Computed values

hybrid DFT (HSE06) predicts that interstitial K in Ge4Se3S (space group P-1) (an ordered alloy) (remark: this charge state isn't settled) has a distance between K and its nearest neighbor S in the +1 charge state of 2.68 Å.